Computed values

At the r²SCAN level, a Ca_Hf-Ta_Hf pair in monoclinic hafnium oxide (space group P2₁/c) (q = -1) shows an average Bader charge of 2 O atoms 3.2 Å from the defect center of -1.35 e, a Q_O (Bader, single atom at r = 3.4 Å from the defect centre) of -1.34 e, a Q_O (Bader, single atom at r = 3.5 Å from the defect centre) of -1.34 e, a Q_Hf (Bader, single atom at r = 3.6 Å from the defect centre) of 2.62 e, a Q_O (Bader, single atom at r = 3.8 Å from the defect centre) of -1.34 e and a Q_O (Bader, single atom at r = 3.9 Å from the defect centre) of -1.35 e.